Computed values

| Compound | Space group | System | measured | Theory | Remark | Result |
|---|---|---|---|---|---|---|
| Rb2K3LiO2Te | Pmm2 | - | - | SevenNet-0 (machine-learned potential) | - | lowest optical phonon frequency at Γ (imaginary shown as negative) 46.99 cm-1 |
| MgScInAl | Pmmm, no. 47 | - | - | HSE06 hybrid DFT | - | shear sound speed (polycrystalline) 3.537 km/s; elastic-constant Debye temperature TD 425.9 K |
| CdGa4P4Se | R3m, no. 160 | uniaxial [0001] strain of -0.5% | - | r2SCAN meta-GGA | - | volume per atom 22 Å³ per atom |
| MgCdSeS | Pmm2, no. 25 | ε_biax = -2.25% in the (001) plane | - | LDA (VWN) | - | calculated electronic band gap 0.4 eV |
| CaLiAs | I4/mmm, no. 139 | - | - | r2SCAN meta-GGA | - | formation energy from the elements -1.1 eV/atom |
| CuC4N2H4Cl2 | C2/m, no. 12 | P = 6 GPa | - | PBEsol+SOC | - | net magnetic moment μ 0.1 μB/atom |
| B4 MgSe | - | ε_biax = -3% in the (10-10) plane | - | HSE06 hybrid DFT | without LO-TO splitting | maximum zone-center phonon frequency (no LO-TO splitting) 299 cm-1 |
| HgSiF6 | R-3, no. 148 | - | - | DFT-LDA | - | formation energy from the elements -2.7 eV/atom |
| MgZrN2 | R-3m, no. 166 | - | - | DFT-LDA | - | volume per atom 11 Å³ per atom |
| Hf4CN3 | Pmmm, no. 47 | - | - | GGA-PBEsol | - | elastic-constant Debye temperature TD 534.2 K |
| In5N2P2As | R3m, no. 160 | - | - | r2SCAN meta-GGA | - | volume per atom 22 Å³ per atom |
| AgInTe2 | P-4m2 | - | AgInTe2 (I-42d): smallest direct gap = 1.12 eV (300 K, absorption) | HSE06 hybrid DFT | - | calculated minimum direct band gap 0.669 eV |